{"formula": "OH-terminated amorphous SiO₂ (4.1 OH nm⁻²)", "case": "reaction O-H* + Ru(tmm)(CO)3 → O-Ru(CO)3(tmm·H)* (Ru(tmm)(CO)3 = tricarbonyl(trimethylenemethane)ruthenium) at a full inhibitor layer of (dimethylamino)dimethyl(octyl)silane (bound by SiMe2(nOct)(NMe2) + H* → SiC10H23* + C2H7N; 2.8 per nm²), less one molecule per cell,, 1.45 nm² supercell, gas pressure 10 Pa", "xc": "transition-state theory on HSE06-D3(BJ)//r2SCAN+rVV10", "remark": "not checked against measurements; one patch of a glass that a learned potential made; the reference layer relaxed to a lower form; the slab has a lower form; with estimated vibrations", "Arrhenius Ea of the reaction from the adsorbed state at 250 °C [eV]": 1.62, "log10(k/s⁻¹) from the adsorbed state at 250 °C": -3.6, "log10(k_−1/s⁻¹) for the reverse step at 250 °C": 0.2, "log10 of the forward rate per site in s⁻¹ at 250 °C, ignoring the reverse reaction": -11.7}
{"formula": "bare tungsten(110)", "case": "reaction HfCl4 → HfCl3* + Cl* at a full inhibitor layer of phenol (bound by phenol → C6H5O* + ½ H2; 2.7 per nm²), less one molecule per cell,, 1.48 nm² supercell, gas pressure 10 Pa", "xc": "transition-state theory on r2SCAN+rVV10", "remark": "not checked against measurements; with estimated vibrations", "Arrhenius Ea of the reaction from the adsorbed state at 250 °C [eV]": 0.84, "log10(A / s⁻¹) for the reaction from the adsorbed state at 250 °C": 13.1, "log10(k/s⁻¹) from the adsorbed state at 250 °C": 5.0, "log10(k_−1/s⁻¹) for the reverse step at 250 °C": 9.3, "log10 of the forward rate per site in s⁻¹ at 250 °C, ignoring the reverse reaction": 4.1}
{"formula": "bare copper(111)", "case": "reaction HfCl4 → HfCl3* + Cl* at a full inhibitor layer of butylsilane (bound by SiH3(nBu) → SiC4H11* + ½ H2; 6.1 per nm²), 1.48 nm² supercell, gas pressure 10 Pa", "xc": "transition-state theory on rev-vdW-DF2//r2SCAN+rVV10", "remark": "not checked against measurements; a surface atom is drawn up, over an unknown barrier; from a constrained structure, not a true saddle; with estimated vibrations", "Arrhenius Ea of the reaction from the adsorbed state at 250 °C [eV]": 4.87, "log10(k/s⁻¹) from the adsorbed state at 250 °C": -34.2, "log10 of the reaction probability at 250 °C": -48.9}
{"formula": "TiN(111), with a full layer of O in the places of the next N, and H on one O in three, carrying the product of O-H* + RuCpEt(CO)2 → O-RuEt(CO)2* + CpH", "case": "reaction RuEt(CO)2* + H2 → RuH(CO)2* + C2H6, 0.93 nm² supercell, gas pressure 10 Pa", "xc": "transition-state theory on rev-vdW-DF2//r2SCAN+rVV10", "remark": "not checked against measurements; a higher saddle may lie on the way; the precursor's own reaction is doubtful", "Arrhenius Ea of the reaction from the adsorbed state at 250 °C [eV]": 1.26, "log10(k/s⁻¹) from the adsorbed state at 250 °C": -1.4, "log10(k_−1/s⁻¹) for the reverse step at 250 °C": 10.8, "log10 of the reaction probability at 250 °C": -14.3}
{"formula": "OH-terminated amorphous HfO₂ (6.7 OH nm⁻²)", "case": "reaction O-H* + InMe3 → O-InMe2* + CH4 (InMe3 = trimethylindium) at a full inhibitor layer of butanethiol (bound by BuSH + OH* → C4H9S* + H2O; 3.3 per nm²), less one molecule per cell,, 1.19 nm² supercell, gas pressure 10 Pa", "xc": "transition-state theory on optB88-vdW//r2SCAN+rVV10", "remark": "not checked against measurements; one patch of a glass that a learned potential made; with estimated vibrations", "Arrhenius Ea of the reaction from the adsorbed state at 250 °C [eV]": 0.73, "log10(k/s⁻¹) from the adsorbed state at 250 °C": 6.1, "log10(k_−1/s⁻¹) for the reverse step at 250 °C": -4.0, "kB T² d ln k_des/dT for the gaseous product at 250 °C [eV]": 0.11, "common logarithm of k_des in s⁻¹ for the volatile product at 250 °C": 11.8, "log10 of the reaction probability at 250 °C": -2.5}
{"formula": "Si(100)-(2×1), with one H on each dimer atom", "case": "reaction Si-H* + MoO2Cl2 → Si-Cl* + MoHO2Cl, 1.18 nm² cell, gas at 10 Pa", "xc": "transition-state theory on optB88-vdW//r2SCAN+rVV10", "remark": "r2SCAN+rVV10 missed its lab check on sticking probabilities; a lower, reacted state exists", "Arrhenius Ea of the reaction from the adsorbed state at 250 °C [eV]": 0.97, "log10(k/s⁻¹) from the adsorbed state at 250 °C": 2.8, "log10(k_−1/s⁻¹) for the reverse step at 250 °C": 7.4, "log10 of the reaction probability at 250 °C": -9.7}
{"formula": "OH- and NH-terminated β-Si₃N₄(0001) (6.0 OH/nm², 6.0 NH/nm²)", "case": "reaction Mo(PhEt)2 → Mo(PhEt)* + PhEt (Mo(PhEt)2 = bis(ethylbenzene)molybdenum), 1.50 nm² supercell, gas pressure 10 Pa", "xc": "transition-state theory on HSE06-D3(BJ)//r2SCAN+rVV10", "remark": "r2SCAN+rVV10 missed its lab check on sticking probabilities; a higher saddle may lie on the way; a lower path may exist; an upper limit; the slab has a lower form; with estimated vibrations", "Arrhenius Ea of the reaction from the adsorbed state at 250 °C [eV]": 2.31, "log10(k/s⁻¹) from the adsorbed state at 250 °C": -9.4, "log10 of the reaction probability at 250 °C": -19.2}
{"formula": "bare Ru(0001)", "case": "reaction Ru(acac)3 → C15H20O6Ru* + H* (by C-H scission; Ru(acac)3 = tris(acetylacetonato)ruthenium) at a full inhibitor layer of butanethiol (bound by BuSH → C4H9S* + ½ H2; 5.7 per nm²), 1.57 nm² cell, gas at 10 Pa", "xc": "transition-state theory on rev-vdW-DF2//r2SCAN+rVV10", "remark": "not checked against measurements; a surface atom is drawn up, over an unknown barrier; from a constrained structure, not a true saddle; with estimated vibrations", "Arrhenius Ea of the reaction from the adsorbed state at 250 °C [eV]": 4.10, "log10(k/s⁻¹) from the adsorbed state at 250 °C": -30.5, "log10 of the reaction probability at 250 °C": -44.4}